Calculated properties

According to r2SCAN+rVV10, TlDySe2 [R-3m, #166] has an electron mass (in the ab plane) of 0.52 m_e and an electron mass (along c) of 2.9 m_e.
At the r2SCAN meta-GGA level, Sc4Zr2S9 [P-3c1, #165] shows a states at the Fermi level per eV per atom of its element (Sc 3d) of 0.43, a states at the Fermi level per eV per atom of its element (Zr 4d) of 0.81 and a states at the Fermi level per eV per atom of its element (S 3p) of 0.039.
According to r2SCAN+rVV10, C10H9CuN2O8 [P-1, #2] has a mean electron mass of 13.00 m_e.
According to r2SCAN shifted to the HSE06 gap, Ac2CuO4 [I4/mmm, #139] has an onset of direct absorption at 1 per μm of 3.34 eV, a calculated onset above band gap of 0.16 eV, an onset of direct absorption at 10 per μm of 3.48 eV, a direct absorption at 589 nm of 0.00 per μm and an efficiency of an ideal solar cell 0.5 μm thick by direct absorption of 1.9 %.
At the r2SCAN+rVV10 level, BaCa2As2 [P-3m1] shows a mean Bader charge (Ba) of 1.35 e, a mean Bader charge (Ca) of 1.39 e and a mean Bader charge (As) of -2.06 e.
According to r2SCAN meta-GGA, Zr2S3 [R-3] has an elastic constant (C15) of 3.1 GPa.
At the r2SCAN meta-GGA level, YPdGa2 [Cmcm, #63] shows a mean Bader basin volume (Y) of 15.4 Å³, a mean Bader basin volume (Pd) of 21.7 Å³ and a mean Bader basin volume (Ga) of 18.1 Å³.
At the r2SCAN meta-GGA level, La3PtN [Pnma, #62] shows an absorption of a small sphere in water (400 to 700 nm) of 24 μm²/μm³ and an absorption of a small sphere in water (700 to 1350 nm) of 7.6 μm²/μm³.